{"compound": "monoclinic HfNF", "space_group": "P21/c", "system": "calculated at 600 K", "method": "DFT-r2SCAN", "frequency below which heat is carried in 100 nm grains (50%) [cm-1]": 141, "frequency below which heat is carried in 100 nm grains (90%) [cm-1]": 626}
{"compound": "trigonal CrAlCu2O4", "space_group": "P-3m1", "system": "calculated at 300 K", "method": "r2SCAN+U", "frequency below which heat is carried in 100 nm grains (50%) [cm-1]": 183, "frequency below which heat is carried in 100 nm grains (90%) [cm-1]": 366}
{"compound": "triclinic Sr2BaSi3O9", "space_group": "P-1", "system": "calculated at 300 K", "method": "DFT-r2SCAN", "frequency below which heat is carried in 100 nm grains (50%) [cm-1]": 64, "frequency below which heat is carried in 100 nm grains (90%) [cm-1]": 243}
{"compound": "triclinic RhSO4F", "space_group": "P-1", "system": "calculated at 300 K", "method": "DFT-r2SCAN", "frequency below which heat is carried in 100 nm grains (50%) [cm-1]": 81, "frequency below which heat is carried in 100 nm grains (90%) [cm-1]": 250}
{"compound": "monoclinic ThPo2Br2", "space_group": "C2/m", "system": "calculated at 300 K", "method": "r2SCAN+rVV10", "frequency below which heat is carried in 100 nm grains (50%) [cm-1]": 26, "frequency below which heat is carried in 100 nm grains (90%) [cm-1]": 68}
{"compound": "hexagonal Sc2O2Se", "space_group": "P63/mmc", "system": "calculated at 300 K", "method": "DFT-r2SCAN", "frequency below which heat is carried in 100 nm grains (50%) [cm-1]": 129, "frequency below which heat is carried in 100 nm grains (90%) [cm-1]": 259}
{"compound": "monoclinic Sm2C3N6", "space_group": "C2/m", "system": "calculated at 300 K", "method": "DFT-r2SCAN", "frequency below which heat is carried in 100 nm grains (50%) [cm-1]": 81, "frequency below which heat is carried in 100 nm grains (90%) [cm-1]": 172}
{"compound": "tetragonal CrFeMgO4", "space_group": "P4122", "system": "calculated at 600 K", "method": "r2SCAN+U", "frequency below which heat is carried in 100 nm grains (50%) [cm-1]": 99, "frequency below which heat is carried in 100 nm grains (90%) [cm-1]": 200}
{"compound": "PtS2", "space_group": "R-3m", "system": "at 600 K", "method": "r2SCAN+rVV10", "frequency below which heat is carried in 100 nm grains (50%) [cm-1]": 95, "frequency below which heat is carried in 100 nm grains (90%) [cm-1]": 151}
{"compound": "tetragonal Al2Zn5S8", "space_group": "I-4m2", "system": "calculated at 300 K", "method": "DFT-r2SCAN", "frequency below which heat is carried in 100 nm grains (50%) [cm-1]": 63, "frequency below which heat is carried in 100 nm grains (90%) [cm-1]": 111}
{"compound": "rhombohedral thallium bismuth selenide (TlBiSe2)", "space_group": "R-3m", "system": "calculated at 300 K", "method": "r2SCAN+rVV10", "frequency below which heat is carried in 100 nm grains (50%) [cm-1]": 32, "frequency below which heat is carried in 100 nm grains (90%) [cm-1]": 109}
{"compound": "BaSiTeO6", "space_group": "P312", "system": "at 300 K", "method": "DFT-r2SCAN", "frequency below which heat is carried in 100 nm grains (50%) [cm-1]": 93, "frequency below which heat is carried in 100 nm grains (90%) [cm-1]": 265}